Computed values

Calculations on the Σ17 (530)/[001] symmetrical tilt grain boundary in fcc iridium with PBEsol+SOC + Landauer transport (remark: the same calculation in r2SCAN missed its lab check) yield a RA of 0.551 fΩ m², a mean electron reflectivity of 51.8 % and a G/A (Landauer) of 0.9406 ×10¹⁵ S/m².